First-principles data

A Ga atom (bonded to 4 O; 3.60 Å from the defect) at interstitial H (charge -1; as a hydroxyl; nearest metals Ga at 2.4 Å, In at 2.7 Å, Ga at 2.7 Å, In at 2.9 Å and Ga at 3.2 Å) in amorphous InGaZnO4 (cooled at 3 K/ps) was studied in HSE06 on r2SCAN geometries (remark: such values missed their lab check; a learned potential made the glass; it may ionize in a larger cell; metals trap two of the electrons, and in HSE06 such forms are almost never as stable as charge +1), where its C_Q (e²qQ/h) of ⁷¹Ga equals 18.1 MHz. an isolated pair of neutral Be and In atoms (lowest electronic state found, relative to the separate atoms) was studied in scalar-relativistic PBE0 (remark: not checked against measurements), where its interaction energy ΔE_int at 0.125 Å equals 8973.1 eV, its interaction energy ΔE_int at 0.15 Å equals 6530.9 eV, its interaction energy ΔE_int at 0.2 Å equals 3878.9 eV, its interaction energy ΔE_int at 0.25 Å equals 2474.7 eV, its interaction energy ΔE_int at 0.3 Å equals 1634.5 eV and its interaction energy ΔE_int at 0.35 Å equals 1118.3 eV. the reaction Al(iPr-amd)Cl* → Al(iPr-amd)* + Cl* on Al/Ni-terminated NiAl(110) (iPr-amd: N,N'-diisopropylacetamidinate) was studied in harmonic transition-state theory on RPBE//rev-vdW-DF2, where its log10 of the forward rate coefficient in s⁻¹ at 200 °C equals 9.4, its log10 of the forward rate coefficient in s⁻¹ at 300 °C equals 10.0, its log10 of the forward rate coefficient in s⁻¹ at 400 °C equals 10.5 and its log₁₀(k_−1/s⁻¹), reverse step, per site with θ = 1 for each reacting adsorbate, T = 300 °C equals 12.7. SiHI2 adsorbed on NiSi(111) exposing both Ni and Si atoms was studied in optB88-vdW//rev-vdW-DF2 (remark: the same calculation in rev-vdW-DF2 missed its lab check; some starts fell apart, so it may be short-lived), where its E_form (ref. HI(g), SiH4(g), H2(g)) equals -2.80 eV. Within DFT (r2SCAN), Cl trapped at a vacancy of Ru in Ru2Al3 (I4/mmm) (Cl next to 4 Ru and 5 Al, one Al atom moved from its own site to a site of Ru) (remark: not checked against measurements) is found to have a vacancy trapping energy of interstitial chlorine neglecting zero-point energy (positive when trapping is favorable) of 3.02 eV and a ZPE-corrected binding energy of interstitial chlorine to the vacancy (positive for attraction) of 3.03 eV. Within DD-PBE0 on HSE06 geometries, Au on Si's site in β-Si3N4 (P63/m) (charge 0, spin 1/2, about C1 symmetry, nucleus: Si with 4 N at 1.69 to 1.74 Å, 1.69 Å from the atom with the most spin, the higher in isotropic coupling's size of 2 such) (remark: the ground state is unsure; the isotropic part lacks core polarization) is found to have a ²⁹Si isotropic hyperfine coupling constant of 12.8 MHz and an anisotropic HF interaction constant b for ²⁹Si (defined by A∥ = a + 2b) of -1.57 MHz. Within transition-state theory on optB88-vdW//r2SCAN+rVV10, the reaction Ru(tmm)(CO)3 → C7H5O3Ru* + H* (by C-H scission; Ru(tmm)(CO)3 = tricarbonyl(trimethylenemethane)ruthenium) on Co (0001), bare (0.84 nm² cell, gas at 10 Pa) (remark: r2SCAN+rVV10 missed its lab check on sticking probabilities; the adsorbed molecule has a nearly broken bond; with estimated vibrations) is found to have an activation energy for reaction out of the adsorbed state from the Arrhenius equation at 250 °C of 0.45 eV and a base-10 logarithm of the unimolecular rate constant from the adsorbed state in s⁻¹ at 250 °C of 8.9. Substitutional Ag on the Hf site in baddeleyite-type hafnium dioxide (net spin 1 μB at charge -2 and 0 μB at charge -3) was studied in HISS (remark: this method missed its lab check), where its (3-/2-) level relative to the valence band maximum equals 3.54 eV and its (3-/2-) level's depth below the conduction band minimum equals 3.03 eV. NO adsorbed on Mo(321) (1.11 nm² cell) was studied in r2SCAN+rVV10//rev-vdW-DF2 (remark: the surface itself rearranges), where its average adsorption energy per adsorbate at a coverage of 11.7 nm⁻² (negative if bound) equals -3.41 eV. freestanding single-vacancy graphene (one C removed) with one Br atom on it was studied in transition-state theory on rev-vdW-DF2 on r2SCAN+rVV10 geometries (remark: not checked against measurements; the atom probably desorbs more easily than it passes; rough, by a factor of ten or more; no tunnelling), where its log10 k (k in s⁻¹) for crossing the sheet's penetration barrier at 25 °C, starting from the landing site equals -81.8 and its log10 k (k in s⁻¹) for crossing the sheet's penetration barrier at 400 °C, starting from the landing site equals -29.7. A Cl atom (in ClSi; bonded to Si) of reacted SiCl2 (split into ClSi (on Cu) and Cl (on Cu)) on bare (111)-oriented copper surface (coverage 1.14 per nm²) was studied in RPBE ΔSCF on r2SCAN+rVV10 geometries (remark: not checked against measurements; other products may be lower), where its Cl 2p3/2 core-electron binding energy shift (ΔCEBE) relative to Cl bound to Si in an isolated SiCl2 molecule once the adsorbate-free substrate's work function is added equals -2.29 eV. The etch step (*Si)2(*SiF)GeF → the surface without it + GeF2(g) (GeF2 leaving, with its neighbour's F) on Si0.5Ge0.5(100)-(2×1), with one F on each dimer atom (at a site where one Ge atom starts bonded to F at 1.74, Si at 2.40, Si at 2.41, Si at 2.46 Å, 1.22 nm² cell) was studied in rev-vdW-DF2//r2SCAN+rVV10 (remark: r2SCAN+rVV10 missed its lab check on desorption; for the first to leave a perfect terrace; one random arrangement of the alloy; other bonds change too), where its overall reaction energy to the desorbed products equals 3.37 eV.